- 211 MAX phase Ta2AlC: HSEsol near-Fermi-level density of states (DOS, window half-width ≈ 0.4 eV) 0.248 states/eV per atom
- PdCuSn4 (Fmmm), neutral Cu-on-Sn antisite, 24-atom cell: r2SCAN+D3(BJ)-ATM near-Fermi-level density of states (DOS, window half-width ≈ 0.4 eV) 0.392 states/eV per atom